r2SCAN+D3(BJ) gives a freestanding sheet of In₅GaSe₄S₂ (Cm) (1L nanosheet) an ionization potential of 6.28 eV.

HSE06@PBE predicts that the (101̄0) surface plane of CsInI₂ (P3̄m1) (9.0 Å thick) has an electron affinity of 2.40 eV.

DFT (r2SCAN) predicts that ZrGe₂Si₃N₈ (R3̄m) (remark: doubtful: it includes the strain energy of another functional's geometry) has a formation energy of -0.67 eV/atom.

WC predicts that the (100) surface plane of SrPbHf₂O₆ (I4̄2m) (5.7 Å thick) has an electron affinity of 1.06 eV.

PET-OMat-S (machine-learned potential) gives a neutral lead-on-selenium antisite defect (Pb_Se) in Li₄PbSe₂I₂ (P4/mmm) (36-atom host supercell, chemical potentials taken from the elemental phases) a formation energy of 4.08 eV.

DFT-LDA gives Cr₃AlO₄Cl₄ (Amm2) an electron effective mass of 1.41 m_e.

DFT (PBEsol) predicts that the (010) surface plane of CoNiB (Ima2) (7.4 Å thick) has a density of states within about 0.2 eV of the Fermi level of 0.976 states/eV per atom, a spin polarisation near the Fermi level of -22.62 % and a largest spin moment on one atom of 1.300 μB.

B3LYP gives Al₃AsSb₂ (P4̄m2) a computed widest gap near the Fermi level of 1.877 eV and a computed gap between filled and empty levels of 1.877 eV.

DFT (PBE) gives the (010) surface of NbTiGe2 (Cmmm) (9.5 Å film) a surface energy of 1.03 J/m2.

GW (G0W0@PBE) gives tausonite (SrTiO₃) a computed band gap of 3.36 eV. As measured, it has a band gap of 3.3 eV (cubic perovskite, indirect, approximate).

DFT-LDA predicts that a neutral vacancy on the copper sublattice (V_Cu) in Cu₂O (P4₂/nnm) (24-atom supercell at +0.8% equibiaxial strain parallel to (001), Cu-rich growth conditions) (remark: doubtful: it includes the strain energy of another functional's geometry) has a formation energy of 0.73 eV.

WC predicts that PtSeTe (P3m1) has a density of states within about 0.2 eV of the Fermi level of 0.339 states/eV per atom and a mean Fermi velocity of 4.894 10⁵ m/s.

DFT (PBE) predicts that the (100) surface plane of NbWCr₂N₂ (P4/nmm) (6.0 Å thick) (remark: doubtful) has a work function of 4.20 eV.

DFT-LDA gives the (110) surface plane of CdSe (Fm3̄m) (6.0 Å thick) a surface energy of 0.79 J/m2.

DFT (PBE) predicts that phosphorus incorporated on the selenium sublattice (P_Se) (site 3 of 3) in a sheet of W₂MoS₃Se₃ (doped with 16.7% phosphorus) (remark: doubtful) has a work function of 5.50 eV.

DFT (PBE) predicts that the (001) surface of NbIrGe (Pnma) (14.9 Å film) has a work function of 4.45 eV.

DFT (r2SCAN) predicts that the (0001) surface plane of TaGe₂ (P6₂22) (9.0 Å thick) has a density of states within about 0.2 eV of the Fermi level of 0.784 states/eV per atom.

r2SCAN+rVV10 gives a neutral Ge-on-Se antisite (site 1 of 3) in SnGe3S2Se2 (Pm) (32-atom cell) a computed widest gap near the Fermi level of 0.651 eV and a computed gap between filled and empty levels of 0.110 eV.

DFT (PBEsol) predicts that a neutral vacancy on the gallium sublattice (V_Ga) (site 2 of 5) in InGa₅N₆ (P1) (24-atom host supercell, chemical potentials taken from the elemental phases) (remark: doubtful: it relaxed to a cell whose proportions differ from the given one's by over 8%) has a formation energy of 7.58 eV.

DFT (PBE) gives the (11-20) surface of SrSnSe2 (R-3m) (6.6 Å film) a surface energy of 0.59 J/m2.

DFT-LDA predicts that the (101̄0) surface plane of PdNi (R3̄m) (3.8 Å thick) has a density of states within about 0.2 eV of the Fermi level of 1.825 states/eV per atom and a spin polarisation near the Fermi level of -68.04 %.

DFT (r2SCAN) gives Mo₃Co₃Ge₂Si₂ (Pm) a formation energy of -0.09 eV/atom.

DFT (PBEsol) predicts that gallium incorporated on the silicon sublattice (Ga_Si) in ordered Ge₀.₅Si₀.₅C (R3m) (1/7 substitution) has a computed gap between filled and empty levels of 0.000 eV.

RPBE predicts that TiNbO₄ (P4̄2₁m) (remark: doubtful) has a density of states within about 0.4 eV of the Fermi level of 0.471 states/eV per atom and a spin polarisation near the Fermi level of 48.72 %.

PET-OMat-S+D3(BJ) (machine-learned potential) predicts that a sheet of BiSb5Te9 (Cm) (1 layer) has a cleavage energy of 0.38 J/m2.

DFT-LDA gives F substituting for O (next to 2 Zn) in Sn3ZnO4 (Pmm2) (1 in 16) (remark: doubtful: it includes the strain energy of another functional's geometry) a substitution energy of -0.15 eV.

DFT (PBE) predicts that GeC₃Si₁₂ (R3) has a density of 3.101 g/cm³, a mean distance to the nearest neighbour of 1.996 Å, a lattice constant a of 8.577 Å, a lattice constant c of 11.24 Å, a mean distance from Ge to its 4 nearest neighbours of 2.263 Å and a mean distance from C to its 4 nearest neighbours of 1.915 Å.

DFT (PBE) predicts that the (110) surface plane of δ′-Ti₂N (7.3 Å thick) (remark: doubtful: it includes the strain energy of another functional's geometry) has a surface energy of 2.72 J/m2.

PBE+D4 gives the (110) surface plane of chalcopyrite-type CuPN₂ (7.7 Å thick) an ionization potential of 5.62 eV.

DFT (PBE) predicts that the (010) surface plane of ordered ZnS₀.₇₅Se₀.₂₅ (Cm) (7.8 Å thick) has an ionization potential of 6.00 eV.

HSE06@PBE gives a freestanding sheet of GeSb₂Te₄ (remark: doubtful) an ionization potential of 4.68 eV.

DFT (r2SCAN) gives a neutral W-on-Nb antisite in NbWC2 (P-6m2) (32-atom cell, from the pure elements) a formation energy of 1.64 eV.